DFT results

Calculations on the TaN(10-10) [P-6m2]/trigonal Te(10-10) interface, fit 2 with r2SCAN+rVV10 with HSE06 band edges (remark: this method failed a lab check: a barrier's change between two metals on one substrate) yield an electron barrier height of 0.506 eV and a hole barrier height of -0.0941 eV.
With r2SCAN+rVV10 with HSE06 band edges, we obtain for the body-centered cubic Ta(110)/tetragonal Si3Ge(112) [diamond structure (110)] interface (remark: this method failed a lab check: a barrier's change between two metals on one substrate) an electron barrier height of 0.401 eV and a hole barrier height of 0.424 eV.
With r2SCAN+rVV10 with HSE06 band edges, we obtain for the rutile-type GeO2(110)/Pb(111) interface an electron barrier height of -0.105 eV.
Calculations on the body-centered cubic Ta(110)/cubic K2O(111) interface with r2SCAN+rVV10 with HSE06 band edges (remark: this method failed a lab check: a barrier's change between two metals on one substrate) yield an electron barrier height of 2.56 eV and a hole barrier height of 0.651 eV.
With r2SCAN+rVV10 with HSE06 band edges, we obtain for Pnma Ni2Ge(100) on R-3m KLaO2(10-14) (remark: this method failed a lab check: a barrier's change between two metals on one substrate) an electron barrier height of 2.65 eV and a hole barrier height of 2.48 eV.
With r2SCAN+rVV10 with HSE06 band edges, we obtain for the face-centered cubic Pt(111)/orthorhombic InOF(011) interface (remark: this method failed a lab check: a barrier's change between two metals on one substrate) an electron barrier height of 0.700 eV and a hole barrier height of 2.44 eV.
With r2SCAN+rVV10 with HSE06 band edges, we obtain for the body-centered cubic K(111)/hexagonal BN(0001) interface (remark: this method failed a lab check: a barrier's change between two metals on one substrate) an electron barrier height of 0.526 eV and a hole barrier height of 4.99 eV.
Calculations on the body-centered cubic Ta(110)/cubic Bi4Si3O12(110) interface with r2SCAN+rVV10 with HSE06 band edges (remark: this method failed a lab check: a barrier's change between two metals on one substrate) yield an electron barrier height of 1.50 eV and a hole barrier height of 3.34 eV.
With r2SCAN+rVV10 with HSE06 band edges, we obtain for the B2 YbIn(110)/cubic BP(110) interface (remark: this method failed a lab check: a barrier's change between two metals on one substrate) an electron barrier height of 1.30 eV and a hole barrier height of 0.652 eV.
Calculations on the cubic CoAl(110)/tetragonal AlGaAs2(100) [zincblende (110)] interface with r2SCAN+rVV10 with HSE06 band edges (remark: this method failed a lab check: a barrier's change between two metals on one substrate) yield an electron barrier height of 0.674 eV and a hole barrier height of 1.08 eV.
With r2SCAN+rVV10 with HSE06 band edges, we obtain for the face-centered cubic Au(111)/γ-KNO3(11-20) interface (remark: this method failed a lab check: a barrier's change between two metals on one substrate) an electron barrier height of 2.13 eV and a hole barrier height of 2.93 eV.
Calculations on the face-centered cubic Al(111)/monoclinic ZnSiO3(100) interface with r2SCAN+rVV10 with HSE06 band edges (remark: this method failed a lab check: a barrier's change between two metals on one substrate) yield an electron barrier height of 1.48 eV and a hole barrier height of 4.07 eV.
With r2SCAN+rVV10 with HSE06 band edges, we obtain for the tetragonal ZrH2(101)/tetragonal Si3Ge(210) [diamond structure (310)] interface (remark: this method failed a lab check: a barrier's change between two metals on one substrate) an electron barrier height of 0.487 eV and a hole barrier height of 0.338 eV.
With r2SCAN+rVV10 with HSE06 band edges, we obtain for the rhombohedral Sb(0001)/pyrochlore-type La2Zr2O7(110) interface (remark: this method failed a lab check: a barrier's change between two metals on one substrate) an electron barrier height of 3.10 eV and a hole barrier height of 2.44 eV.
With r2SCAN+rVV10 with HSE06 band edges, we obtain for the orthorhombic NiGe(101)/cubic HfO2(110) interface (remark: this method failed a lab check: a barrier's change between two metals on one substrate) an electron barrier height of 2.11 eV and a hole barrier height of 3.32 eV.
Calculations on I41md NbP(001) on I-4 Cu2ZnSnS4(001) with r2SCAN+rVV10 with HSE06 band edges (remark: this method failed a lab check: a barrier's change between two metals on one substrate) yield an electron barrier height of 0.433 eV and a hole barrier height of 0.896 eV.
Calculations on the Si-terminated La2SiO5(010)/In(101) interface with r2SCAN+rVV10 with HSE06 band edges yield an electron barrier height of 1.94 eV.
In the lab, Ta on Ta2O5 shows a Schottky barrier for electrons of 1.5 eV (passive film grown on the metal, in electrolyte, internal photoemission). With r2SCAN+rVV10 with HSE06 band edges, we obtain for the body-centered cubic Ta(110)/monoclinic Ta2O5(100) interface (remark: this method failed a lab check: a barrier's change between two metals on one substrate) an electron barrier height of 0.516 eV and a hole barrier height of 4.17 eV.
With r2SCAN+rVV10 with HSE06 band edges, we obtain for the orthorhombic AuSn4(001)/orthorhombic ScAlN2(100) [wurtzite (11-20)] interface (remark: this method failed a lab check: a barrier's change between two metals on one substrate) an electron barrier height of 2.45 eV and a hole barrier height of 1.76 eV.
Calculations on the CaF2-type NiSi2(110)/tetragonal Ba4As2O(001) interface with r2SCAN+rVV10 with HSE06 band edges (remark: this method failed a lab check: a barrier's change between two metals on one substrate) yield an electron barrier height of 0.806 eV and a hole barrier height of 0.327 eV.
With r2SCAN+rVV10 with HSE06 band edges, we obtain for the cubic Laves phase PrMg2(110)/tetragonal AgInS2(101) interface (remark: this method failed a lab check: a barrier's change between two metals on one substrate; 4f levels left out) an electron barrier height of -0.0534 eV and a hole barrier height of 1.51 eV.
Calculations on the 1L-InSe/Ni(111) interface with r2SCAN+rVV10 with HSE06 band edges (remark: this method failed a lab check: a barrier's change between two contacts, against spectra) yield an electron barrier height of 0.385 eV and a hole barrier height of 2.03 eV.
Calculations on a Tl contact on InAlP2(110) with r2SCAN with HSE06 band edges (remark: this method failed a lab check: a barrier's change between two contacts on one III–V crystal; this method failed a lab check: a barrier's change between two nitrides or other such compounds on Si or Ge) yield an electron barrier height of 1.25 eV and a hole barrier height of 0.983 eV.
With r2SCAN+rVV10 with HSE06 band edges, we obtain for Fm-3m Ir(110) on R-3c LaAlO3(10-14) (remark: this method failed a lab check: a barrier's change between two metals on one substrate) an electron barrier height of 2.28 eV and a hole barrier height of 2.97 eV.